Simulation summary

crystal & symmetry & method & net magnetic moment [μB/atom] & expt. \\
\hline
orthorhombic Cr$_3$Hf$_2$ZrN$_6$ & Amm2 & DFT (PBEsol) & 0.6 & - \\
hcp Ni & P63/mmc & DFT (PBEsol) & 0.7 & Ni (Fm-3m): saturation moment per atom 0.606 μB (extrapolated to 0 K) \\